Calculated properties

Compound; Space group; Theory; Result
ZrCd2Cl5; No. 87; r2SCAN+D4; "minimum plasma energy over polarizations 0.21 eV; quasi-static Q_LSPR (−ε_1/ε_2) at 633 nm 0.00; reflectivity at 633 nm 16 %; α_sol (flat surface) 72 %"
TaIBr2F6; No. 5; r2SCAN+D4; "ρ 4.08 g/cm^3; energy relative to competing phases 15 meV/atom"
InSiH2Cl; No. 11; r2SCAN+rVV10; magnetic moment per atom 0.00 μB/atom
SnLi2GeS4; No. 121; r2SCAN; magnetic moment per atom 0.00 μB/atom
BeB2C2; No. 194; PBEsol, at 300 K with vibrations; mean atomic volume at room temperature from the PBEsol functional with lattice vibrations 7.83 Å^3/atom
PdLiNaS2; No. 44; r2SCAN; magnetic moment per atom 0.00 μB/atom
Al5IrSc; No. 123; r2SCAN; "spin polarization P of the electric current (P < 0 for minority spin) 0.0 %; ħω_p (minimum over directions) 3.70 eV; maximum plasma frequency over all directions 5.19 eV; product of bulk resistivity and electron mean free path 16.5 10⁻¹⁶ Ω m²; best-axis resistivity scaling figure of merit ρ_0 × λ 14.0 10⁻¹⁶ Ω m²; resistivity–mean free path product along the least favorable axis 25.8 10⁻¹⁶ Ω m²"
calcium bromide (CaBr2); No. 62; DD-r2SCANH with spin-orbit coupling; smallest vertical gap relative to the band gap E_g, both from DD-r2SCANH 0.00 eV
Na3N6F; No. 164; PBEsol, on the structure from HSE06; ε_∞ (PBEsol) 2.2
AlLuSi; No. 63; phonons alone in r2SCAN, at 300 K; electron MFP at room temperature 14.4 nm
Cs3PdClF4; Imm2; r2SCAN+rVV10; volume per atom 29.1 Å^3/atom
CsPa2S6; Immm; r2SCAN+rVV10; formation energy from the elements -1.62 eV per atom
Pt2Ta; No. 63; PBEsol; bulk resistivity at room temperature 23.1 micro-ohm cm
potassium sulphate (K2SO4); No. 70; HSE06; calculated direct gap E_g^dir 6.86 eV
BeRu3; No. 129; r2SCAN; "ρ 10.70 g/cm^3; energy relative to competing phases 77 meV/atom; crystal binding energy relative to isolated atoms 5.77 eV per atom; electronic density of states at the Fermi level N(E_F) 0.81 per eV per atom"
Ga2HgAg2Te5; No. 8; HSE06 with spin-orbit coupling; "HSE06+SOC band gap 0.36 eV; VB-edge spin splitting Δ_v from HSE06 15 meV; HSE06 valence-band-edge Rashba constant 0.82 eV Å; single-axis spin fraction at the valence band edge in HSE06 81 %; HSE06 overall share of valence-band-edge spins along a single axis 74 %; HSE06 spin splitting at the conduction band minimum 5 meV"
NiYBN; No. 129; r2SCAN; magnetic moment per atom 0.00 μB/atom
BiBaSb; No. 11; r2SCAN+rVV10; magnetic moment per atom 0.00 μB/atom
Th2Sb2AsS; No. 11; r2SCAN+rVV10; magnetic moment per atom 0.00 μB/atom
Ca3Ni2; I4/mmm; r2SCAN; magnetic moment per atom 0.00 μB/atom
AgAlSiTe4; I-4; HSE06; calculated direct gap E_g^dir 2.33 eV
VRbTeO6; No. 4; r2SCAN; magnetic moment per atom 0.00 μB/atom
BaB2C6; No. 42; r2SCAN; "ρ 3.18 g/cm^3; energy relative to competing phases 23 meV/atom; crystal binding energy relative to isolated atoms 6.91 eV per atom"
V5Cs3O14; No. 157; PBEsol; formation energy from the elements -2.38 eV per atom